Simulation summary

formula; functional; shortest interatomic distance across the interface [Å]; dipole-induced potential shift at the interface [eV]
MgAl2O4(110) with a Pd3Te2(010) overlayer; r2SCAN+rVV10; 2.19; 0.393